DFT results

| Crystal | Space group | Theory | N(E) within ~0.4 eV of E_F [states/eV per atom] |
|---|---|---|---|
| trigonal Ta2WSnTe8 | P3m1 | rVV10 | 0.591 |
| trigonal Ti2S3Se | P-3m1 | DFT-LDA | 0.303 |